* ordered PdSi0.5Ge0.5Se3 in Cm, #8: DFT-HSE06 (remark: doubtful: it includes the strain energy of another functional's geometry) energy relative to the composition-weighted average of PdGeSe3 and PdSiSe3 in their C2/m forms 0.499 meV/atom
* yttrium osmium silicide YOs2Si2 in I4/mmm, #139, (100) surface, 6.2 Å thick film: vdW-DF3-opt1 work function φ 4.62 eV